crystal & space group & theory & bulk modulus B_0 [GPa] \\
\hline
ZnBeGe2As4 & I-4 & r2SCAN & 73 \\
La3Al2O7 & I4/mmm & r2SCAN & 189 \\